{"formula": "GaGdGe2O7", "sg": "P21/c", "case": "155Gd Mössbauer spectrum", "xc": "r2SCAN", "isomer shift against a source in SmPd3 (Gd) [mm/s]": 0.58, "quadrupole coupling (Gd) [mm/s]": 2.73, "field gradient Vzz (Gd) [×10²¹ V/m²]": 6.20, "field gradient's asymmetry (Gd)": 0.44}